Simulation summary

[PBEsol] La4Pd2Sn5 (C2/m), (110) surface, 4.3 Å film: γ_surf = 1.1 J/m²